| formula | space group | system | theory | cell volume per atom [Å³/atom] |
|---|---|---|---|---|
| hafnium tantalum carbide HfTa2C3 | P-3m1 | - | MS1 | 13.5 |
| calcium copper platinum silicide CaCuPtSi2 | I-4m2 | - | vdW-DF3-opt1 | 16.6 |
| cesium silver chloride Cs2AgCl7 | I4/mmm | - | r2SCAN+D4 | 30.6 |
| vanadium diselenide | R3m | P = 3 GPa | rVV10 | 19.6 |